Calculations on an oxygen vacancy near the a-Al₂O₃/β-Ga₂O₃(2̄01) interface (3.1 Å into the amorphous Al2O3 from interface 1) with TASK (remark: one site in one model; one charge is only metastable; a lower structure may be missing; the same calculation in HSE06 missed its lab check) yield an E(+2/+1) − EV(β-Ga₂O₃) of 4.63 eV.

With HISS, we obtain for an O vacancy with added H near the interface of amorphous SiO2 on β-Ga2O3(-201) (1.0 Å into the β-Ga2O3 from interface 1) (remark: one site in one model; a metastable level in HSE06; the passivant doesn't stay bonded at the defect; its depth differs with its charge; the same calculation in HSE06 missed its lab check) an E(+2/+1) − EV(β-Ga₂O₃) of 1.63 eV.